B11 TiAg by HLE17 (remark: doubtful) → mean carrier speed at the Fermi energy 2.636 10⁵ m/s
rhombohedral AgZnIn₂ (R3̄m, no. 166), +2.4% biaxial strain in the (0001) plane by LDA (remark: doubtful) → mean carrier speed at the Fermi energy 9.633 10⁵ m/s
L12 AuCu₃ (Pm3̄m, no. 221) by r²SCAN (remark: doubtful) → mean carrier speed at the Fermi energy 8.790 10⁵ m/s
Ti3Sn (Pm-3m), +1.6% biaxial strain in the (001) plane by vdW-DF2 → mean carrier speed at the Fermi energy 1.643 10⁵ m/s, energy difference ΔE with respect to the unstrained lattice 1.508 meV atom⁻¹, average in-plane stress (tensile positive) 0.681 GPa
rhombohedral Sr₂PtLi (R3m, no. 160) by HSE06 (remark: doubtful) → mean carrier speed at the Fermi energy 5.077 10⁵ m/s
cubic MgSn₃ (Pm3̄m, no. 221) by LDA (remark: doubtful) → mean carrier speed at the Fermi energy 8.301 10⁵ m/s
cubic VPd₃ (Pm3̄m, no. 221), +1% biaxial strain in the (001) plane, other dimensions held by WC (remark: doubtful) → mean carrier speed at the Fermi energy 2.062 10⁵ m/s
tetragonal ZrIr₂Co (P4/mmm, no. 123) by GGA-PBEsol → mean carrier speed at the Fermi energy 3.952 10⁵ m/s